Formula	System	Method	Remark	Result
Gd3Si5/ZnTe(001)	-	DFT-r2SCAN	-	interface energy E_int -0.01 J m-2
Ge/Zn0.3125Cd0.6875S heterostructure, strained to Ge (110)	-	HSE06 with spin–orbit coupling	-	valence band offset of Ge with respect to Zn0.3125Cd0.6875S 1.964 eV; calculated bandgap of Ge 0.716 eV; calculated bandgap of Zn0.3125Cd0.6875S 2.363 eV
BaZrO3/SrZrO3 on BaZrO3(001)	-	a dielectric-dependent hybrid with spin–orbit coupling	-	valence band offset of BaZrO3 with respect to SrZrO3 0.185 eV; calculated bandgap of BaZrO3 5.163 eV; calculated bandgap of SrZrO3 5.772 eV
R-3m RbSmO2(10-14) on I41/a BaMoO4(112)	-	r2SCAN+rVV10	-	work of separation per unit area 0.85 J m-2; d_min (film–substrate) 2.54 Å; interface dipole potential step ΔV -1.59 eV
α-GaGeTe(0001) covered by cubic MgPd(110)	-	r2SCAN+rVV10 with HSE06 band edges	this method failed a lab check: a barrier's change between two metals on one substrate	electron barrier height 0.23 eV; hole barrier height 0.57 eV
film of Ti(0001) on sinoite-type Si2N2O(110)	-	r2SCAN+rVV10	-	interfacial distance 1.64 Å
C49-TiSi2(021)/Si(110):Ga_Si, interface site	impurity sheet density 1.19×10¹⁴ cm⁻²	DFT-HSE06	an idealized interface; the same calculation in r2SCAN failed its lab check	electron barrier height 0.69 eV; hole Schottky barrier height 0.46 eV
β-Al1.25In0.5Ga0.25O3/β-Al0.75In0.25GaO3 heterostructure, strained to β-Al0.75In0.25GaO3 (001)	-	a dielectric-dependent hybrid with spin–orbit coupling	-	conduction band offset of β-Al0.75In0.25GaO3 with respect to β-Al1.25In0.5Ga0.25O3 -0.033 eV; calculated bandgap of β-Al1.25In0.5Ga0.25O3 5.600 eV; calculated bandgap of β-Al0.75In0.25GaO3 5.496 eV
interstitial Cl at the TiN(001)/Si(001) interface	impurity sheet density 1.35×10¹⁴ cm⁻²	DFT-r2SCAN	the Fermi level reaches a band edge; a lone dopant may differ; an idealized interface; this method failed its lab check	change in electron barrier height upon doping 0.24 eV
Al2O3 with an OsTa overlayer	-	r2SCAN with HSE06 band edges	a learned potential made the glass; doubtful	hole barrier height 4.368 eV
B2 PrMg(100) on top of orthorhombic YSi(111)	-	r2SCAN+rVV10	-	work of separation per unit area 1.63 J m-2; d_min (film–substrate) 2.89 Å; ΔΦ (PrMg relative to YSi) -1.08 eV
hexagonal Ti(10-10) on top of orthorhombic Rb2S5(001)	-	r2SCAN+rVV10	this method failed a lab check: work of separation	work of separation per unit area 4.49 J m-2
film of CuPd(110) on TaN(001) (rock salt type)	-	r2SCAN+rVV10	-	contact angle 61 degrees; interfacial distance 2.13 Å
TiSi2(001) (Cmcm) on top of hexagonal SrTa4O11(11-22)	-	r2SCAN+rVV10	this method failed a lab check: work of separation	work of separation per unit area 1.23 J m-2
Al2O3 with a crystalline V3MoC4 overlayer, with 2 interfacial O atoms per nm²	-	DFT-r2SCAN	a learned potential made the glass	metal work function after separation from the dielectric 5.331 eV; work of adhesion Wad for rigid separation 1.673 J m-2
cubic LaSe(100) on top of trigonal Ge2Sb2Te5(0001)	-	r2SCAN+rVV10	-	d_min (film–substrate) 3.24 Å; interface dipole potential step ΔV -1.79 eV
film of Bi(0001) on scheelite-type PbWO4(001)	-	r2SCAN+rVV10 with HSE06 band edges	-	electron barrier height 0.95 eV
As in place of Ge at the interface of NiGe(212) on Ge(001)	1.55×10¹⁴ per cm²	DFT-r2SCAN	the Fermi level reaches a band edge; an idealized interface; this method failed its lab check	electron barrier height 0.25 eV; hole Schottky barrier height 0.11 eV
IrO2/InAs(110)	-	r2SCAN with HSE06 band edges	this method failed a lab check: a barrier's change between two contacts on one III–V crystal; this method failed a lab check: a barrier's change between two nitrides or other such compounds on Si or Ge	electron barrier height -0.43 eV; hole barrier height 0.68 eV
Ti0.6Si0.4O2/AlGaAs2 interface	-	DFT-r2SCAN	a learned potential made the glass; this method failed its lab check	insulator density 2.701 g/cc; gate dielectric optical permittivity ε_opt 3.243
Pmmn Cu3Al(100) on P63mc BeO(10-10)	-	r2SCAN+rVV10	this method failed a lab check: work of separation	work of separation per unit area 1.04 J m-2
KTaO3/KNbO3 heterostructure, strained to KNbO3 (001)	-	a dielectric-dependent hybrid with spin–orbit coupling	-	valence band offset of KTaO3 with respect to KNbO3 -0.205 eV; calculated bandgap of KTaO3 3.755 eV; calculated bandgap of KNbO3 2.889 eV
MgAu/diamond(110)	-	r2SCAN with HSE06 band edges	this method failed its lab check	electron barrier height 4.03 eV; hole barrier height 1.27 eV
Co/InGaP2(110)	-	r2SCAN with HSE06 band edges	this method failed a lab check: a barrier's change between two contacts on one III–V crystal; this method failed a lab check: a barrier's change between two nitrides or other such compounds on Si or Ge	electron barrier height 0.92 eV; hole barrier height 0.82 eV